Computed values

Formula  Symmetry  System  Theory  Vacuum work function [eV]
orthorhombic intermetallic ScMg5In2(011)  Amm2  top layer 2 Mg, then MgIn  r2SCAN  3.65